First-principles data

LiRh3 (space group Imm2), r2SCAN structure, axes a < c < b | LAK | Sharvin conductance per unit area through the (111) plane 1.32 ×10¹⁵ S/m²
amorphous In2O3, O atom (of those within 4 Å) whose 1s level changes most at an O vacancy holding one H (charge +1) | r2SCAN ΔSCF (remark: not checked against measurements; a learned potential made the glass; some sites include a lasting rearrangement of the glass) | 1-standard-deviation spread of the O 1s XPS chemical shift over 12 sites 0.31 eV
β-Ga2O3 (space group C2/m, no. 12), silicon substitutional on gallium paired with an oxygen interstitial, charge state 0, total spin 1/2, Ga site with CN = 4 (avg. Ga–O 1.84 Å), point group ≈ C1 | HSE06 (remark: this charge is never the stable one) | combined contribution of all gallium atoms to the net spin magnetisation -0.02 electrons | combined contribution of all oxygen atoms to the net spin magnetisation 1.03 electrons | combined contribution of all silicon atoms to the net spin magnetisation -0.01 electrons
wurtzite Al0.75Sc0.25N containing 16.7 at.% yttrium relative to total cations, fully relaxed, single Al28Sc12Y8N48 SQS, single domain | r2SCAN (remark: not checked against measurements) | piezoelectric coefficient e33 2.45 C m⁻² | piezoelectric coefficient e31 -0.74 C m⁻² | piezoelectric coefficient e15 -0.29 C m⁻² | effective thin-film piezoelectric coefficient e31,f -2.31 C m⁻²
reaction Co(tmeda)* → Co(CH3N(CH2)CH2CH2N(CH3)CH3)* + H* on Al/Co-terminated CoAl(110), tmeda: tetramethylethylenediamine | harmonic transition-state theory on RPBE//rev-vdW-DF2 (remark: may include the slab's own magnetism; the program warned about an electronic state) | log10(k_1/s⁻¹), forward step, T = 200 °C 1.7 | log10(k_1/s⁻¹), forward step, T = 300 °C 3.6 | log10(k_1/s⁻¹), forward step, T = 400 °C 5.0
an isolated pair of neutral Se and Ag atoms, lowest electronic state found, positive if the Ag end is positive | scalar-relativistic r2SCAN | dipole moment at a separation of 2.2 Å 3.63 D
the reaction Rh(cod)(Cp)* → Rh(cod)* + (Cp)* on Rh(111), cod: 1,5-cyclooctadiene | harmonic transition-state theory on RPBE//rev-vdW-DF2 (remark: the path may rise further; only an estimate, as no saddle converged) | log10 of the backward rate constant in site⁻¹ s⁻¹ at 300 °C and unit coverages -5.1 | reactive sticking coefficient at 300 °C (log10) -12.1
δ-Pd2Al3 (space group P-3m1) | r2SCAN (remark: not checked against measurements) | Al-s fraction of the projected DOS at the Fermi energy 7 % | Al p contribution to the projected density of states at the Fermi level 57 % | percentage Al d character of the projected density of states at the Fermi level 1 % | Pd-s fraction of the projected DOS at the Fermi energy 2 % | Pd p contribution to the projected density of states at the Fermi level 5 % | percentage Pd d character of the projected density of states at the Fermi level 27 %